First-principles data

Formula & Symmetry & Case & Method & Remark & Formation energy [eV] \\
\hline
Pb2Ge5Si5 & P3m1, No. 156 & neutral vacant Ge site (VGe) (site 3 of 5), 36-atom simulation cell, with respect to the elemental phases & LDA & - & 3.38 \\
In3GaSe3S & P3m1, No. 156 & neutral S on the Se site (SSe) (site 1 of 3), 32-atom simulation cell, with respect to the elemental phases & PET-OMat-S+D3(BJ) (machine-learned potential) & - & -0.26 \\
HfZrSnSe6 & P3m1, No. 156 & neutral vacant Sn site (VSn), 36-atom simulation cell, with respect to the elemental phases & PBE+D3(BJ) & doubtful & 4.52 \\
Pb3S2Se & Immm, No. 71 & neutral vacant Se site (VSe), 30-atom simulation cell, with respect to the elemental phases & PET-MAD-S 1.6 (machine-learned potential) & - & 2.78 \\
willemite-II Si3N4 & I-43d & neutral H interstitial, 28-atom cell, N-rich & PBEsol & - & 2.94 \\
WSe2 & P63/mmc & neutral W vacancy, under -1.2% of biaxial strain in the (0001) plane, 24-atom cell, W-rich & MACE-MPA-0+D3(BJ) (machine-learned potential) & - & 3.05 \\
Sc5GaN6 & P-3m1 & neutral F interstitial, 48-atom cell, from the pure elements & SevenNet-l3i5 (machine-learned potential) & - & -1.02 \\
TiNb3Al2C2 & P3m1, No. 156 & neutral vacant Nb site (VNb) (site 2 of 3), 32-atom simulation cell, with respect to the elemental phases & PET-OMat-S (machine-learned potential) & - & 4.44 \\
K4ZnP2 & R-3m & neutral Zn-on-P antisite, 28-atom cell, from the pure elements & PBEsol & doubtful: it includes the strain energy of another functional's geometry & 3.40 \\
SnSi5N8 & R-3m & neutral O interstitial, 28-atom cell, from the pure elements & PBEsol & - & 0.29 \\
GaSe & - & neutral Se on the Ga site (SeGa) in a sheet, 64-atom supercell, Ga-rich conditions & LDA & doubtful: it includes the strain energy of another functional's geometry & 3.68 \\
TiTaSi4 & Amm2, No. 38 & neutral vacant Ti site (VTi), 30-atom simulation cell, with respect to the elemental phases & PBE & doubtful: it includes the strain energy of another functional's geometry & 1.80 \\
C11b Hf2Cu & - & neutral O in an interstitial position (O_{i}), 27-atom supercell, Hf-rich conditions & PBE & doubtful: it includes the strain energy of another functional's geometry & -4.32 \\
BaSr2Hf3O9 & P4/mmm, No. 123 & neutral vacant Sr site (VSr), 30-atom simulation cell, with respect to the elemental phases & LDA & doubtful: it includes the strain energy of another functional's geometry & 9.52 \\
PtInAl & I-4m2, No. 119 & neutral vacant In site (VIn), referenced to the elemental phases, 24 atoms per supercell, biaxial ε∥ = +3.6% in (001) & MACE-MPA-0 (machine-learned potential) & - & 2.04 \\
SnGe4SeTe4 & Cm, No. 8 & neutral vacant Te site (VTe) (site 1 of 4), 30-atom simulation cell, with respect to the elemental phases & optB88-vdW & doubtful: it includes the strain energy of another functional's geometry & 2.36 \\
hexagonal close-packed Li & - & neutral H in an interstitial position (H_{i}), 48-atom simulation cell, with respect to the elemental phases & LDA & doubtful: it includes the strain energy of another functional's geometry & -0.79 \\
NbRu2Al & Fm-3m, No. 225 & neutral vacant Ru site (VRu), 32-atom simulation cell, with respect to the elemental phases & PBEsol & doubtful: it includes the strain energy of another functional's geometry & 2.66 \\
anhydrite (CaSO4) & - & neutral vacant O site (VO) (site 2 of 2), 36-atom simulation cell, with respect to the elemental phases & SevenNet-0 (machine-learned potential) & - & 3.01 \\
NaSnSb & P6_3mc, No. 186 & neutral Cu in an interstitial position (Cu_{i}), 24-atom simulation cell, with respect to the elemental phases & PBEsol & doubtful & 0.68 \\
HfZrTiN3 & P3m1, No. 156 & neutral vacant N site (VN) (next to 3 Ti and 3 Zr), 24-atom simulation cell, with respect to the elemental phases & vdW-DF-C09 & doubtful: it includes the strain energy of another functional's geometry & 4.03 \\
MgO & P42/mnm & neutral O vacancy, 32-atom cell, Mg-rich & SevenNet-l3i5+D3(BJ) (machine-learned potential) & - & 1.08 \\
Ga3AlO6 & Cm, No. 8 & neutral vacant Ga site (VGa) (site 1 of 3), 30-atom simulation cell, with respect to the elemental phases & SevenNet-l3i5 (machine-learned potential) & - & 9.09 \\
LiBiO3 & R-3, No. 148 & neutral native Li interstitial (Li_{i}), 40-atom simulation cell, with respect to the elemental phases & rev-vdW-DF2 & doubtful: it includes the strain energy of another functional's geometry & -2.74 \\